Crystal & Space group & Case & Functional & Remark & Result \\
\hline
fcc Au grain boundary (Σ13, symmetric tilt, rotation axis [001], GB plane (510)) & - & - & r²SCAN & not checked against measurements & work of separation 1.76 J/m² \\
the gas-phase dissociation LiCp → Li + Cp & - & - & B2GP-PLYP-D3(BJ)//ωB97X-D3(BJ) & not checked against measurements & bond dissociation energy at 0 K 3.66 eV \\
PtLi$_2$Sb & F$\bar{4}$3m & - & GGA-PBEsol & - & lattice constant a 6.277 Å \\
zinc-blende GeSi & - & Ca$_\text{Si}$ defect, off-center calcium in the -2 charge state, ordered host model & r²SCAN & - & on-site force constant of Ca (softest direction) 4.1 eV/Å²; on-site force constant of Ca (intermediate direction) 4.1 eV/Å²; on-site force constant of Ca (stiffest direction) 9.8 eV/Å² \\
gaseous As(NMe2)3 & - & - & PBE0-D3(BJ) & - & shortest As-N distance (centre to ligand) 1.843 Å; longest As-N distance (centre to ligand) 1.865 Å; intrinsic atomic orbital charge on the central As 0.90 e; Bader charge on the central As 1.49 e \\
an isolated pair of neutral Ga and Ta atoms & - & lowest electronic state found, relative to the separate atoms & scalar-relativistic r2SCAN & not checked against measurements; lacks spin-orbit coupling, which matters here & interaction energy (1.6 Å apart) 10.90 eV; interaction energy (1.8 Å apart) 3.702 eV; interaction energy (2 Å apart) 0.308 eV; interaction energy (2.2 Å apart) -1.357 eV; interaction energy (2.4 Å apart) -1.963 eV \\
In-Ga-Zn oxide (amorphous, 2:1:1 metal atomic ratio) & - & Ga atom (bonded to 4 O; 2.71 Å from the defect) at interstitial H (charge +1; as a hydroxyl; nearest metals Zn at 2.4 Å, In at 2.6 Å, Zn at 2.6 Å, Ga at 2.7 Å and In at 2.8 Å) & r²SCAN & such values missed their lab check; a learned potential made the glass; includes a lasting rearrangement of the glass; the sign means little, as η is near 1 & quadrupole coupling C_Q of ⁷¹Ga -9.6 MHz; field-gradient asymmetry η 0.95 \\
aluminum monovacancy on the mixed aluminum–rhodium termination of CsCl-type RhAl(110) & - & without surface reconstruction & r²SCAN & not checked against measurements & Vineyard attempt frequency (along [001]) 7.3 THz; magnitude of the saddle's imaginary frequency (along [001]) 3.8 THz \\
gaseous Al(hfac)(CH3)2 & - & 10 Pa in 100 Pa of N2, hfac: hexafluoroacetylacetonate & unimolecular rate theory on r2SCAN-D4//PBE0-D3(BJ) & the same calculation in ωB97M-V missed its lab check on main-group rates; faster routes may be missing & log10 of an upper bound on the total one-step unimolecular decomposition rate in s⁻¹ (100 °C) -14.9; log10 of an upper bound on the total one-step unimolecular decomposition rate in s⁻¹ (200 °C) -7.9; log10 of an upper bound on the total one-step unimolecular decomposition rate in s⁻¹ (300 °C) -3.4; log10 of an upper bound on the total one-step unimolecular decomposition rate in s⁻¹ (400 °C) -0.2; temperature at which an upper bound on the total one-step unimolecular decomposition rate reaches 0.01 s⁻¹ 340 °C \\
MgO & Fm-3m & S on O's site, net spin 0 μB at charge +2 and 1 μB at charge +1 & DD-r2SCAN & a lower electronic state was found; such values missed their lab check & relaxation energy (charge +2, from the geometry of charge +1) 2.15 eV; relaxation energy (charge +1, from the geometry of charge +2) 3.74 eV \\
amorphous In-Ga-Zn oxide (In:Ga:Zn = 4:2:3) & - & H atom (neighbours In at 2.01 Å (which has 5 O), In at 2.18 Å (5 O); nearest O at 1.86 and 2.15 Å) with the most spin in its sphere at interstitial H (charge 0; as H on metal; nearest metals In at 2.0 Å, In at 2.2 Å, Ga at 2.3 Å, In at 2.5 Å and In at 3.3 Å) & HSE06 on r2SCAN geometries & a learned potential made the glass; this form is never the stable one in HSE06 & net s spin on the atom (in its PAW sphere) 0.248 electrons \\
Cl substituting for Si at the coincidence interface of C54 TiSi2(001) with two sheets of graphene & - & substituting on the most open Si site, one solute atom per 0.59 nm², matched at 1:4 surface cells, rotated by 0.1°, graphene strained by -2.8% and -3.4%, with a the shortest axis and c the longest & r2SCAN+rVV10 & not checked against measurements; an idealized interface, with no sites tried inside the graphene & segregation energy from a substitutional site in bulk TiSi2 (negative if bound) -2.64 eV \\
zinc-blende InP & - & V$_\text{In}$ defect, charge -2, spin 1/2, about C3v symmetry, nucleus: In with 4 P at 2.53 to 2.60 Å, 6.37 Å from the atom with the most spin, mean of 3 alike & DD-PBE0 on HSE06 geometries & the isotropic part lacks core polarization & isotropic ¹¹⁵In hyperfine coupling a 27.6 MHz; axial ¹¹⁵In hyperfine coupling b (A∥ = a + 2b) 3.58 MHz \\
β-Si3N4 & P63/m & C on Si's site, charge -2 & r²SCAN & such values missed their lab check; the frozen core may make Si's shifts 10 to 20% too large & initial-state Si 2p binding-energy shift from the perfect crystal (one atom 1.9 Å from the defect's centre) -1.70 eV; initial-state Si 2p binding-energy shift from the perfect crystal (one atom 2.5 Å from the defect's centre) -1.13 eV; initial-state Si 2p binding-energy shift from the perfect crystal (one atom 2.6 Å from the defect's centre) -0.86 eV; initial-state Si 2p binding-energy shift from the perfect crystal (one atom 2.9 Å from the defect's centre) -0.76 eV; initial-state Si 2p binding-energy shift from the perfect crystal (one atom 3.1 Å from the defect's centre, the lower in value of 2 sorts there) -1.10 eV; initial-state Si 2p binding-energy shift from the perfect crystal (one atom 3.1 Å from the defect's centre, the higher in value of 2 sorts there) -0.69 eV \\
the gas-phase protolysis RhCp(CO)2 + HCOOH → Rh(HCOO)(CO)2 + CpH & - & - & r2SCAN-D4//ωB97X-D3(BJ) & the same calculation in ωB97M-V missed its lab check on activation energies; part of the path wasn't followed, so the barrier may be higher & activation enthalpy at 298 K (from separated reactants, singlet path) 64.9 kJ/mol \\
oxygen–magnesium neutral-atom pair in isolation & - & lowest-energy state found, with respect to the isolated atoms & scalar-relativistic PBE0 & not checked against measurements & interaction energy (0.07 Å apart) 12394.8 eV; interaction energy (0.1 Å apart) 7348.0 eV; interaction energy (0.125 Å apart) 5156.4 eV; interaction energy (0.15 Å apart) 3805.5 eV; interaction energy (0.2 Å apart) 2302.1 eV; interaction energy (0.25 Å apart) 1507.5 eV \\
amorphous In-Ga-Zn oxide (In:Ga:Zn = 2:2:1) & - & O atom (bonded to 3 In and 1 Ga; to 2 In and 1 Ga without the defect; 2.56 Å from the defect) at interstitial H (charge -1; as a hydroxyl; nearest metals Ga at 2.4 Å, In at 2.6 Å, In at 2.7 Å, In at 3.2 Å and In at 3.2 Å) & HSE06 on r2SCAN geometries & such values missed their lab check; a learned potential made the glass; metals trap two of the electrons, and in HSE06 such forms are almost never as stable as charge +1; includes a lasting rearrangement of the glass; the sign means little, as η is near 1 & quadrupole coupling C_Q of ¹⁷O -5.05 MHz \\
hexagonal BN & - & Ag$_\text{i}$ defect & HSE & a lower state may be missing; less sure for a partly filled d or f shell; a charge may not be stable; the host's gap may be too narrow; this method missed its lab check & transition level above valence band (+1/0) 4.24 eV; transition level below conduction band (+1/0) 1.27 eV; transition level above valence band (0/-1) 4.33 eV; transition level below conduction band (0/-1) 1.19 eV \\
ferroelectric o-phase (Pca21) Hf$_{0.5}$Zr$_{0.5}$O$_2$ (001) layer between two grounded Mo (110) contacts & - & 8 cation planes thick, ordered alloy, bcc Mo strained to fit the film, abrupt single-domain model, polarization counted from cubic fluorite, with 1/6 O removed for each outermost cation at its top interface, polarized away from the top interface & r2SCAN+rVV10 & not checked against measurements & shift of the top interface's electron barrier from the stoichiometric interface's 0.06 eV \\
amorphous InGaZnO4 of low density (4.75 g/cm³) & - & O atom (bonded to 1 In and 2 Zn; 3.49 Å from the defect) at an O vacancy (charge 0; the missing O was bonded to 1 In and 2 Zn; nearest metals In at 2.0 Å, Zn at 2.2 Å, Zn at 2.6 Å, Ga at 3.1 Å and Ga at 3.3 Å) & r²SCAN & not checked against measurements; a learned potential made the glass; includes a lasting rearrangement of the glass; with the core hole its sign may differ & initial-state O 1s binding-energy shift (relative to its element's mean in the defect-free film) 0.03 eV; initial-state O 1s binding-energy shift (relative to the same atom without the defect) 0.08 eV \\
amorphous In-Ga-Zn oxide (In:Ga:Zn = 5:1:6) & - & In atom (bonded to 6 O; 2.50 Å from the defect) at interstitial H (charge +1; as a hydroxyl; nearest metals Zn at 2.3 Å, Zn at 2.5 Å, In at 2.5 Å, In at 2.7 Å and In at 2.9 Å) & r²SCAN & not checked against measurements; a learned potential made the glass; without the cell's charged background, about 0.2 eV higher per unit of positive charge; with the core hole its sign may differ & initial-state In 1s binding-energy shift (relative to its element's mean in the defect-free film) -0.12 eV; initial-state In 1s binding-energy shift (relative to the same atom without the defect) 0.23 eV \\
CHCHNH(ads) on the mixed Ni–Si termination of NiSi(010) (unit cell edges b < a < c) & - & - & RPBE//rev-vdW-DF2 & the same calculation in rev-vdW-DF2 missed its lab check & formation energy (against CH4(g), NH3(g) and H2(g)) 2.41 eV \\
the reaction cyclo[CH2CH2CHCHCH]* → CpH* + H* on Mo(111) & - & - & harmonic transition-state theory on optB88-vdW//rev-vdW-DF2 & the same calculation in rev-vdW-DF2 missed its lab check on barriers & log10 of the forward rate constant in s⁻¹ (200 °C) 11.5; log10 of the forward rate constant in s⁻¹ (300 °C) 11.8; log10 of the forward rate constant in s⁻¹ (400 °C) 12.0; log10 of the backward rate constant in s⁻¹ (300 °C, per site at unit coverages) 7.9 \\
gaseous AlMe2(OAc) & - & - & PBE0-D3(BJ) & - & Al-C distance (centre to ligand) 1.947 Å; Al-O distance (centre to ligand) 1.917 Å; intrinsic atomic orbital charge on the central Al 1.28 e; Bader charge on the central Al 2.39 e \\
scandium–silver neutral-atom pair in isolation & - & in the lowest electronic state located & scalar-relativistic r2SCAN & - & energy of the next electron configuration found above the lowest (2.2 Å apart) 0.18 eV; energy of the next electron configuration found above the lowest (2.4 Å apart) 0.19 eV \\
gas-phase reaction TiCl4 → TiCl3 + Cl & - & - & a collision-limit estimate on r2SCAN-D4//PBE0-D3(BJ) with Lindemann falloff & not checked against measurements & log10 of an upper bound on the rate constant in s⁻¹ (300 °C, in 100 Pa of N2) -20.2 \\
transition state of the gas-phase oxidative addition Rh(acac)(cod) + SiH4 → RhH(SiH3)(acac)(cod) & - & singlet path; acac: acetylacetonate, cod: 1,5-cyclooctadiene & ωB97X-D3(BJ) & - & Si-H distance (breaking bond) 1.55 Å; Si-H Mayer bond order (breaking bond) 0.68; Rh-Si distance (forming bond) 2.64 Å; Rh-Si Mayer bond order (forming bond) 0.38; Rh-H distance (forming bond) 1.83 Å; Rh-H Mayer bond order (forming bond) 0.27 \\
2H-stacked WS$_2$ (P63/mmc) in which phosphorus substitutes for 1% of the sulfur atoms (impurity density 3.7×10²⁰ cm⁻³) & - & layered crystal in bulk form, neutral dopant superlattice, r2SCAN+rVV10 cell parameters of the undoped host, SOC excluded & r2SCAN on r2SCAN+rVV10 geometries & not checked against measurements & number of free holes per dopant 1 \\
gaseous MoF⁻ & - & quintet, anion of: molybdenum monofluoride & r2SCAN-D4//ωB97X-D3(BJ) & a ground state's spin is unsure & electronic energy of the septet relative to the quintet -0.07 eV \\
Ag & Fm$\bar{3}$m & interstitial H diffusion, excl. tunneling effects & r2SCAN+rVV10 + harmonic transition-state theory on rescaled r2SCAN geometries and vibrations & the same calculation in r2SCAN missed its lab check on activation energies & log10 of the diffusivity in m²/s (100 °C) -9.9; log10 of the diffusivity in m²/s (400 °C) -8.4; log10 of the diffusivity in m²/s (800 °C) -7.8; activation energy of diffusion (Arrhenius slope at 400 °C) 0.23 eV; log10 of the diffusion prefactor D0 in m²/s (400 °C) -6.7 \\
NO on the clean rutile TiO$_2$(110) surface & - & molecular adsorption, coverage 0.87 nm⁻² & RPBE-D3//r2SCAN+rVV10 & not checked against measurements; depends on the slab's thickness & adsorption energy (negative if bound) -0.38 eV \\
stepped Ir(211) with one Ir atom at a depth of 0.7 Å replaced by Si & - & - & RPBE on rescaled rev-vdW-DF2 geometries & the same calculation in rev-vdW-DF2 missed its lab check on pure metals & substitution energy (Si taken from solid Si, Ir returned to solid Ir) -1.37 eV; segregation energy (from the like site 4.6 Å deep, negative if this site is favored) -1.13 eV \\